crystal	functional	remark	reaction threshold energy from thermochemistry at 0 K [eV]
gas-phase dissociative electron attachment e⁻ + Si(O)HMe → Si(O)Me⁻ + H	B2GP-PLYP-D3(BJ)//ωB97X-D3(BJ)	not checked against measurements	1.70